compound & symmetry & case & theory & result \\
\hline
orthorhombic HfNb3O8 & Immm & at 6 GPa & r2SCAN meta-GGA & atomic volume 11.7 Å³ per atom \\
monoclinic Y4S5O & Cm & - & r2SCAN meta-GGA & theoretical direct gap Eg,dir 2.632 eV \\
CaF2-type NiSi2 & - & +3.6% uniaxial strain along [001] & DFT (PBE) & average DOS within approximately ±0.2 eV of the Fermi level 0.302 states/eV per atom; mean Fermi velocity ⟨vF⟩ 6.858 10⁵ m/s; strain energy per atom 4.121 meV per atom; longitudinal stress in uniaxial tension (+) or compression (−) 2.666 GPa \\
NbTaW2 & P4/mmm & - & SevenNet-0 (machine-learned potential) & atomic volume 17.1 Å³ per atom \\